Simulation summary

compound, symmetry, system, method, remark, top optical phonon [cm-1]
Mg6IrRh2Cu3, C2/m, under an applied pressure of 12 GPa, PET-OMAD-S (machine-learned potential), without LO-TO splitting, 400